DFT results

rhombohedral ZnCuPt2 (space group R-3m)
functional: r²SCAN
mean atomic volume: 14.0 A^3/atom